TiHfP [P31m, no. 157], neutral missing P atom (next to 6 Hf and 3 Ti), 27-atom cell, from the pure elements by DFT-PBEsol → E_form 4.75 eV